compound & symmetry & case & functional & out-of-plane strain ε$_⊥$ for the (100) orientation [%] \\
\hline
Pb4S2SeTe & Pm & +1.5% biaxial strain in the (100) plane & rev-vdW-DF2 & -1.544 \\